First-principles data

formula & case & theory & remark & result \\
\hline
clean Ru(0001) & TiBr4 adsorbed on a full inhibitor layer of aniline (bound by aniline → C6H6N* + ½ H2; 1.9 per nm²), less one molecule per cell,, 10 Pa gas pressure, 1.57 nm² cell & transition-state theory on r2SCAN+rVV10 & not checked against measurements; a better pose may have been missed; with estimated vibrations & log10 of the fractional coverage of physisorbed or chemisorbed intact molecules in equilibrium with the gas at 400 °C, not counting reactions -3.6 \\
bare TiN(100) & reaction SiMe2(nOct)(NMe2) → C12H28NSi* + H* (by C-H scission, with the H going to the surface's N; SiMe2(nOct)(NMe2) = (dimethylamino)dimethyl(octyl)silane), 1.78 nm² cell & rev-vdW-DF2//r2SCAN+rVV10 & r2SCAN+rVV10 missed its lab check on barriers; crowded by its periodic images & activation energy from the adsorbed state 1.20 eV; TS energy relative to separated reactants -0.36 eV \\